Compound; Case; Functional; Remark; Binding energy Eb of the zirconium 3d5/2 level with respect to the vacuum level of the surface without adsorbates (calibrated to one measured line) [eV]
hydroxylated monoclinic ZrO2(-111), with 4.5 bridging OH per nm²; "surface Zr atom (bonded to 6 O, and to O of the adsorbate; 1.6 Å below the adsorbate-free surface's top heavy atom) beside intact adsorbed MeCHO, coverage 0.75 per nm²"; r2SCAN ΔSCF on r2SCAN+rVV10 geometries; "its lab check passed, but had no case like this; its calibration, in a metal, may not carry over; a bond of the surface opens; less sure for a transition metal in a compound"; 186.06